Computed values

compound  system  method  remark  solute segregation energy to the energetically preferred site from a substitutional site in bulk RuAl (negative if bound) [eV]
Co substituting for Al at the Σ9 (221)[1-10] symmetric tilt grain boundary in CsCl-type RuAl  one solute atom per 0.80 nm²  PBEsol  not checked against measurements  -0.54